First-principles data

DFT-PBEsol gives Pd2AgZn6 (P-62m) a bulk modulus K of 124 GPa.